First-principles data

β-gallium oxide in C2/m, No. 12, Co(Ga), charge +1, spin 1/2, on the Ga site with 6 O at a mean 2.00 Å, about Cs symmetry, nucleus: Ga with 4 O at 1.83 to 1.91 Å, 3.4 Å from the atom with the most spin, mean of 2 alike; r²SCAN on HSE06 geometries; nuclear quadrupole coupling constant (NQCC) of gallium-69: 20.5 MHz; N↑ − N↓ in the atom's Voronoi cell: 0.001 electrons
wurtzite gallium nitride, V(Ga)-Si(Ga) pair, charge -1, spin 1/2, about C1 symmetry, nucleus: Ga with 4 N at 1.94 to 1.96 Å, 4.74 Å from the atom with the most spin; PBEsol on HSE06 geometries; nuclear quadrupole coupling constant (NQCC) of gallium-69: 3.05 MHz; N↑ − N↓ in the atom's Voronoi cell: 0.003 electrons
monoclinic IGZO in P2/m, No. 10, V(In), Ga and Zn ordered in rows, charge -2, spin 1/2, on the In site with 6 O at a mean 2.19 Å, about Cs symmetry, nucleus: Ga with 5 O at 1.87 to 2.19 Å, 3.7 Å from the atom with the most spin, mean of 2 alike; DD-PBE0 on HSE06 geometries; nuclear quadrupole coupling constant (NQCC) of gallium-69: 10.5 MHz; N↑ − N↓ in the atom's Voronoi cell: -0.001 electrons